Computed values

Task: estimate the HSE06+D3 result for Cs2GaAsS [C2/m, monoclinic].
Answer: E_f -0.9 eV/atom

Q: What does optB88-vdW give for Hg2NbVO6 [P1]?
A: The E_f is -2.0 eV/atom.

Q: What does r²SCAN+rVV10 give for Li2Cr2O7 (lithium bichromate) [P-3, trigonal]?
A: The E_f is -1.9 eV/atom.

Q: What does DFT (r2SCAN) give for Sc18Hf4Zn41 [P3, trigonal]?
A: The E_f is -0.4 eV/atom.

Task: estimate the r²SCAN+rVV10 result for Cd2GeTe4 [I-4, tetragonal].
Answer: E_f -0.3 eV/atom

Q: What does DFT (r2SCAN) give for A-site-ordered perovskite NaCu3Ru4O12?
A: The E_f is -1.1 eV/atom.

Task: estimate the DFT (r2SCAN) result for CaTh(PO4)2 (calcium thorium phosphate) [I-4m2, tetragonal].
Answer: E_f -3.2 eV/atom

Q: What does r²SCAN+rVV10 give for Ba4PdSe3 [Pm-3m, cubic]?
A: The E_f is -1.9 eV/atom.

Task: estimate the hybrid DFT (HSE06) result for MgZnNF [I41md].
Answer: E_f -1.4 eV/atom

Q: What does DFT (r2SCAN) give for Hf5O9S [P21/c, monoclinic]?
A: The E_f is -3.6 eV/atom.

Task: estimate the r²SCAN+rVV10 result for CsNi4Rh4Zn2As4 [P4/mmm].
Answer: E_f -0.4 eV/atom

Q: What does r²SCAN+rVV10 give for Ra3Pb6Te2Se7 [P-31m, trigonal]?
A: The E_f is -1.1 eV/atom.

Task: estimate the r²SCAN+U result for Ni6Sc2O9 [P-31m, trigonal].
Answer: E_f -2.0 eV/atom

When NbGe2 (P6222) is measured, the formation enthalpy is -20.8 kcal/mol (298 K).
Q: What does DFT (r2SCAN) give for NbGe2 [I4/mmm]?
A: The E_f is -0.2 eV/atom.

Task: estimate the r²SCAN+rVV10 result for TaNbSi4 [P6222].
Answer: E_f -0.5 eV/atom

Task: estimate the DFT (r2SCAN) result for Gd3O(CO3)3(OH) [P31c, trigonal].
Answer: E_f -2.4 eV/atom

Q: What does DFT (r2SCAN) give for Cu7TiTa7TcN16 [C2/m, monoclinic]?
A: The E_f is -0.7 eV/atom.

Task: estimate the DFT (r2SCAN) result for NiGa32As32 [R3m].
Answer: E_f -0.4 eV/atom

As measured, RbClO4 (Pnma) has a formation enthalpy of -103.87 kcal/mol (298 K).
Q: What does r²SCAN+rVV10 give for RbClO4 (rubidium perchlorate) [P21/m, monoclinic]?
A: The E_f is -0.8 eV/atom.

Task: estimate the r²SCAN+rVV10 result for Hf3SiO8 [I-42m, tetragonal].
Answer: E_f -3.6 eV/atom

Task: estimate the DFT (r2SCAN) result for Hg2Ta2O7 [C2/c, monoclinic].
Answer: E_f -2.1 eV/atom

Q: What does DFT (r2SCAN) give for NaBiSe2 [P41212, tetragonal]?
A: The E_f is -0.8 eV/atom.

Task: estimate the DFT (r2SCAN) result for KSc2V4Si8O24 [C2/m, monoclinic].
Answer: E_f -2.9 eV/atom

Q: What does DFT (r2SCAN) give for Lu2Ni2O7 [Fd-3m, cubic]?
A: The E_f is -2.3 eV/atom.

Q: What does r²SCAN+rVV10 give for NdCuTe2 [P21/c, monoclinic]?
A: The E_f is -1.1 eV/atom.

Q: What does DFT (r2SCAN) give for Co8NiCu6 [P3m1]?
A: The E_f is 0.0 eV/atom.

Measurements on Pd5B2 (C2/c) find a formation enthalpy of -179.3 kJ/mol (Mn5C2 type).
Task: estimate the DFT (r2SCAN) result for Pd5B2 [C2/c, monoclinic].
Answer: E_f -0.3 eV/atom

Q: What does DFT (r2SCAN) give for Ni5Ir10Au3 [P-3m1]?
A: The E_f is 0.1 eV/atom.

Q: What does DFT (r2SCAN) give for Mg2Pd5Si [Pbam, orthorhombic]?
A: The E_f is -0.7 eV/atom.

Task: estimate the DFT (r2SCAN) result for GaAl3B5 [P-6m2, hexagonal].
Answer: E_f 0.0 eV/atom

Q: What does DFT (r2SCAN) give for MoNi20Zn2B6 [F-43m, cubic]?
A: The E_f is -0.3 eV/atom.

Q: What does r²SCAN+rVV10 give for LiLa3SnTe3 [Cc, monoclinic]?
A: The E_f is -1.4 eV/atom.